When an O atom (bonded to 2 In and 2 Ga; 3.89 Å from the defect) at an O vacancy holding one H (charge +1; as H on metal; the missing O was bonded to 2 In, 1 Ga and 1 Zn; nearest metals Ga at 1.7 Å, Zn at 2.0 Å, In at 2.6 Å, In at 2.9 Å and Ga at 3.2 Å) in low-density non-crystalline InGaZnO₄ (mass density 5.53 g/cm³) is calculated with HSE06 on r²SCAN geometries (remark: such values missed their lab check; a learned potential made the glass), the quadrupole coupling C_Q of ¹⁷O is -2.65 MHz.